First-principles data

Si(111) surface with every top-layer atom capped by a single Cl, recoil ejection of Cl from the surface, kick 25° from the outward normal at a random open azimuth to the Cl atom, which has 1 Cl-Si bond to the surface and is outermost, 1.15 nm² cell at 0 K
functional: PBEsol on r2SCAN geometries
remark: the same calculation in r2SCAN missed its lab check on differences between elements' cohesive energies
unrelaxed removal energy of neutral Cl (all atoms fixed): 4.29 eV